Computed values

According to HSE06 (on a learned potential's structures, which DFT didn't relax again where its forces were small, with any size correction from that potential's own relaxations, and in optB86b-vdW's lattice), rhombohedral Bi<sub>2</sub>SnSe<sub>4</sub> in R-3m (ion: Sn, by: vacancy, directions: 1) has a Sn vacancy migration barrier along the lowest-energy path (HSE06) of 1.45 eV.